[harmonic transition-state theory on rev-vdW-DF2] dissociation step *CH3OH → *CH3 + *OH on Cl/Rh(111) with 6.0 Cl atoms per nm² already on the surface, 1.01 nm² cell (remark: this method missed its lab check on clean surfaces' barriers): log10 of the forward rate constant in s⁻¹ (200 °C) = -6.0, log10 of the forward rate constant in s⁻¹ (300 °C) = -2.8, log10 of the forward rate constant in s⁻¹ (400 °C) = -0.6, log10 of the backward rate constant in s⁻¹ (300 °C, per site at unit coverages) = -0.9, log10 of the reaction probability per collision from the gas (300 °C, if the layer doesn't block it) = -13.4